At the r²SCAN, from the optical spectrum level, Mg3GaN (Pm-3m) shows a free-carrier plasma energy of 5.00 eV.
At the r²SCAN, from the optical spectrum level, orthorhombic MgS₈SrTm₅ (Immm) shows a free-carrier plasma energy of 4.05 eV.
According to r²SCAN, from the optical spectrum, tetragonal Sb₂SiTi₅ (I4/mcm) has a free-carrier plasma energy of 2.50 eV.
According to r²SCAN, from the optical spectrum, tetragonal Ca₂Na₇Pd (P4/mmm) has a free-carrier plasma energy of 4.58 eV.
According to r²SCAN, from the optical spectrum, CaY6SbS7 (F-43m) has a free-carrier plasma energy of 3.49 eV.
According to r²SCAN, from the optical spectrum, PtTe5 (P21/m) (wavelength: 633, thickness: 10) has a free-carrier plasma energy of 2.96 eV.
At the r²SCAN, from the optical spectrum level, tetragonal BiGa₂O₄ (I4₁/amd) shows a free-carrier plasma energy of 3.08 eV.
At the r²SCAN, from the optical spectrum level, orthorhombic Ba₃Ca₁₂Nb₁₆O₄₈Rb (Pmmm) shows a free-carrier plasma energy of 4.15 eV.
According to r²SCAN, from the optical spectrum, hexagonal CoN₃Ti₄ (P6₃/mmc) (wavelength: 555, thickness: 200) has a free-carrier plasma energy of 2.14 eV.
According to r²SCAN, from the optical spectrum, MgAl2Zr6N9 (R3m) has a free-carrier plasma energy of 4.70 eV.
According to r²SCAN, from the optical spectrum, cubic CaIn₆La (Fm3̄m) has a free-carrier plasma energy of 5.75 eV.
According to r²SCAN, from the optical spectrum, monoclinic Br₄SbSc₄Se (P2/c) has a free-carrier plasma energy of 1.85 eV.
According to r²SCAN, from the optical spectrum, Pt8Te (I4/mmm) has a free-carrier plasma energy of 4.66 eV.
At the r²SCAN, from the optical spectrum level, rhombohedral MgN₄Ti₃ (R3̄m) shows a free-carrier plasma energy of 3.73 eV.
According to r²SCAN, from the optical spectrum, tetragonal Au₁₅Cu₃₀Rb₁₄ (P4/mmm) (wavelength: 633, thickness: 10) has a free-carrier plasma energy of 3.27 eV.
According to r²SCAN, from the optical spectrum, cubic Bi₂La₂O₇ (Fd3̄m) has a free-carrier plasma energy of 1.65 eV.
At the r²SCAN, from the optical spectrum level, orthorhombic O₈SrTa₄ (Pmm2) shows a free-carrier plasma energy of 2.07 eV.
At the r²SCAN+rVV10, from the optical spectrum level, CuAlOTe (P4/nmm) shows a free-carrier plasma energy of 4.88 eV.
At the r²SCAN, from the optical spectrum level, rhombohedral Sb₂Sn₄Te (R3̄m) shows a free-carrier plasma energy of 3.37 eV.
At the r²SCAN, from the optical spectrum level, Ca4TlPb3 (P4/mmm) shows a free-carrier plasma energy of 6.39 eV.
According to r²SCAN, from the optical spectrum, TiRuIr6 (Fm-3m) has a free-carrier plasma energy of 7.47 eV.
According to r²SCAN+rVV10, from the optical spectrum, cubic CaTe₄Y₃ (Pm3̄m) has a free-carrier plasma energy of 5.01 eV.
At the r²SCAN, from the optical spectrum level, PbCuOSe (P4/nmm) shows a free-carrier plasma energy of 2.93 eV.
At the PBEsol, from the optical spectrum level, δ-CW (wavelength: 633, thickness: 10) shows a free-carrier plasma energy of 3.32 eV.